{"compound": "O_i near the a-HfO2/a-InGaZn4O7 interface", "system": "1.9 Å into the amorphous HfO2 from interface 1, bonded to 2 Hf + 1 O at charge +2, bonded to 4 Hf at charge -2", "method": "HISS", "remark": "one site in one model; not converged with the cell's size; the same calculation in HSE06 missed its lab check", "(+2/+1) charge transition level above the a-InGaZn4O7 VBM [eV]": 1.31}
{"compound": "near-interface oxygen vacancy in a-Al2O3/a-InGaZn4O7", "system": "1.0 Å into the amorphous InGaZn4O7 from interface 1, at a site bonded to 1 Al + 2 Ga + 1 Zn", "method": "HISS", "remark": "one site in one model; one charge is only metastable; the glass itself may hold the carrier; not converged with the cell's size; a lower structure may be missing; the same calculation in HSE06 missed its lab check", "(+2/+1) charge transition level above the a-InGaZn4O7 VBM [eV]": 3.76}